Compound  Theory  Remark  Smallest bond length between Sc of the adsorbate and Si of the surface [Å]  Shortest bond from adsorbate Sc to surface Sc [Å]  Smallest bond length between C of the adsorbate and Sc of the surface [Å]  Smallest bond length between N of the adsorbate and Sc of the surface [Å]  Smallest bond length between H of the adsorbate and Sc of the surface [Å]  Longest Sc–N bond in the adsorbed species [Å]
Sc(CH3NC(CH3)NCH2)Cp2 adsorbed on Sc/Si-terminated ScSi(010) (axes c < a < b)  rev-vdW-DF2  the program warned about an electronic state  2.73  3.35  2.33  2.25  2.27  2.46